Computed values

Within r2SCAN, from the optical spectrum, cubic Laves phase HfW2 is found to have a plasma energy of the free electrons of 4.62 eV.